Calculated properties

compound  space group  method  electronic part of the relative permittivity at the r²SCAN level  lab value
Bi2Zn3S6  I-43m  DFT (r2SCAN)  5.71  -
Sr3Ta4O12F2  R-3m  DFT (r2SCAN)  4.17  -
TlIn5Hf2(BO3)8  R-3  DFT (r2SCAN)  3.45  -
Pb8Ti15TcO39N  Cm  DFT (r2SCAN)  5.00  -
CdZn3Te4  I-42m  DFT (r2SCAN)  7.77  -
Cs2AgYCl6  Fm-3m  DFT (r2SCAN)  3.03  -
ZnSeO3  Pnma  DFT (r2SCAN)  4.21  -
CoOsSiP7  Pc  DFT (r2SCAN)  18.31  -
La3Cu3Sn2Se2  I2_13  DFT (r2SCAN)  22.99  -
InSe2  C2/m  DFT (r2SCAN)  9.25  -
SrHfO3  Pnma  DFT (r2SCAN)  4.08  -
CsGaSe2  C2/c  DFT (r2SCAN)  3.99  -
Ca3(PO4)2  P-1  DFT (r2SCAN)  2.73  -
Na2MgHfTe4  P2/m  DFT (r2SCAN)  8.57  -
CsTaS3  Cmc2_1  DFT (r2SCAN)  5.65  -
Tl3VO4  P6_3  DFT (r2SCAN)  5.15  -
BiBAsO3(BO3)  P2_13  DFT (r2SCAN)  3.71  -
BaBiCl5  C2/c  DFT (r2SCAN)  3.24  -
Ag2CdSiSeS3  Cm  DFT (r2SCAN)  6.16  -
TlF3  Pnma  DFT (r2SCAN)  3.46  -
Na2WO4  Fd-3m  DFT (r2SCAN)  2.73  -
Cu2Ta4O11  C2/c  DFT (r2SCAN)  5.86  -
HgHfN2  R-3m  DFT (r2SCAN)  8.59  -
ordered Mg0.7Zn0.3O  Pmmn  DFT (r2SCAN)  3.44  -
CaGa2O(BO3)2  R-3c  DFT (r2SCAN)  2.59  -
Ge2Sb2O9  C2/c  DFT (r2SCAN)  4.33  -
B4 MgSe  -  DFT (r2SCAN)  4.24  MgSe (rock-salt, Fm-3m): electronic permittivity = 5.95
K2Ba5Mg3H18  R-3m  DFT (r2SCAN)  3.90  -
Ca3Ta4O12F2  R-3m  DFT (r2SCAN)  4.14  -
(SF6)(F2)  C2/m  DFT (r2SCAN)  1.80  -
RbAg2VSe3S  P1  DFT (r2SCAN)  4.98  -
KNaBa7Al12O24Te  Pm  DFT (r2SCAN)  3.82  -